{"formula": "ordered Cs0.4Li0.6I(0 1 0) surface", "sg": "C2/m, No. 12", "case": "t_film = 9.3 Å", "xc": "HSE03+SOC", "electron affinity [eV]": 1.7}
{"formula": "Mo3Re2S10", "sg": "Cm, No. 8", "case": "nanosheet, thickness 1 layer", "xc": "BEEF-vdW", "electron affinity [eV]": 4.6}
{"formula": "ordered GaP0.75Sb0.25(0 1 0) surface", "sg": "Cm, No. 8", "case": "t_film = 5.9 Å", "xc": "DFT (PBEsol)", "electron affinity [eV]": 5.0}
{"formula": "AgCrSrTe3(0 1 0) surface", "sg": "P2_1/m, No. 11", "case": "t_film = 8.4 Å", "xc": "r2SCAN+rVV10", "electron affinity [eV]": 4.5}
{"formula": "SSb4SeTe4", "sg": "Cm, No. 8", "case": "nanosheet, thickness 1 layer", "xc": "r2SCAN+D3(BJ)", "remark": "doubtful", "electron affinity [eV]": 4.0}
{"formula": "Ge5S2Se2Te", "sg": "Cm", "case": "(010) surface, 5.9 Å film", "xc": "SG4", "electron affinity [eV]": 4.1}
{"formula": "In5NP4(11-20) surface", "sg": "R3m, No. 160", "case": "t_film = 8.1 Å", "xc": "r2SCAN meta-GGA", "electron affinity [eV]": 4.3}
{"formula": "thortveitite-type cobalt(II) pyroarsenate(1 1 0) surface", "case": "t_film = 14.9 Å", "xc": "HISS", "remark": "doubtful: the cells may differ in a second way, such as a distortion that only some of them made, so their differences needn't come from the stated change", "electron affinity [eV]": 3.8}
{"formula": "orthorhombic-II hafnium(IV) oxide(0 1 0) surface", "case": "t_film = 4.9 Å", "measured": "HfO2 (phase not stated): electron affinity 2.5 eV", "xc": "r2SCAN meta-GGA", "electron affinity [eV]": 2.7}
{"formula": "K2Li2SnTe4", "sg": "Fmm2", "case": "(110) surface, 13.0 Å film", "xc": "DFT (PBEsol)", "electron affinity [eV]": 4.1}
{"formula": "Mo3S5Te", "case": "neutral Mo vacancy (V_Mo) (next to 5 S and 1 Te) in a sheet, 27 atoms per supercell", "xc": "HSEsol", "remark": "doubtful", "electron affinity [eV]": 4.9}
{"formula": "Sn5S6", "sg": "C2/m", "case": "(010) surface, 11.2 Å film", "xc": "HISS", "electron affinity [eV]": 4.1}
{"formula": "IrNaS2(11-20) surface", "sg": "P-3m1, No. 164", "case": "t_film = 7.3 Å", "xc": "DFT (PBEsol)", "electron affinity [eV]": 4.2}
{"formula": "CdPb2Se2Te(0 1 0) surface", "sg": "Immm, No. 71", "case": "t_film = 9.1 Å", "xc": "r2SCAN meta-GGA", "electron affinity [eV]": 3.8}
{"formula": "Hf2Pt2S3Se5", "sg": "Cm, No. 8", "case": "nanosheet, thickness 1 layer", "xc": "MGGAC", "remark": "doubtful", "electron affinity [eV]": 5.1}
{"formula": "CaITeTl", "case": "S atom occupying an I lattice site (S_I) in a sheet, on 1 of 9 sublattice sites", "xc": "r2SCAN meta-GGA", "remark": "doubtful", "electron affinity [eV]": 6.0}
{"formula": "GdF3", "sg": "Pnma", "case": "(010) surface, 7.0 Å film", "xc": "DFT (PBEsol)", "electron affinity [eV]": 4.4}
{"formula": "AlFe2LaO6(1 0 0) surface", "sg": "Imm2, No. 44", "case": "t_film = 5.6 Å", "xc": "r2SCAN meta-GGA", "electron affinity [eV]": 4.2}
{"formula": "strontium dithionate", "sg": "R3, No. 146", "case": "nanosheet, 4 ML", "xc": "DFT (PBEsol)", "remark": "doubtful", "electron affinity [eV]": 2.4}
{"formula": "zirconium(IV) fluoride", "case": "nanosheet", "xc": "HSE06 hybrid DFT", "electron affinity [eV]": 3.5}
{"formula": "AlBa2PSi(0 1 0) surface", "sg": "P2_1/m, No. 11", "case": "t_film = 4.3 Å", "xc": "r2SCAN meta-GGA", "electron affinity [eV]": 1.4}
{"formula": "BiCa2OSbSr2(1 0 0) surface", "sg": "I4mm, No. 107", "case": "t_film = 9.5 Å", "xc": "HISS+SOC", "electron affinity [eV]": 2.5}
{"formula": "CdFrP(1 0 1) surface", "sg": "P4/nmm, No. 129", "case": "t_film = 8.0 Å", "xc": "HSE06 hybrid DFT", "electron affinity [eV]": 3.1}
{"formula": "Ge2Sb3ScTe8", "sg": "Cm, No. 8", "case": "nanosheet, thickness 1 layer", "xc": "HSE06 hybrid DFT", "remark": "doubtful", "electron affinity [eV]": 4.4}